First-principles data

Q: What does r2SCAN meta-GGA give for LaPtSb (R3m, rhombohedral)?
A: The total magnetic moment per atom is 0.00 μB per atom.

Q: What does r2SCAN meta-GGA give for CsNa2H3 (Immm, orthorhombic)?
A: The total magnetic moment per atom is 0.00 μB per atom.